TaRh5 in P-62m / PET-MAD-S 1.6 (machine-learned potential) (remark: without LO-TO splitting) / maximum zone-center phonon frequency (no LO-TO splitting): 227 cm^-1